Task: estimate the MACE-MPA-0+D3(BJ) (machine-learned potential) result for SnPtS4 in #12 (ε_biax = +2% in the (100) plane).
Answer: volume 21 Å³ per atom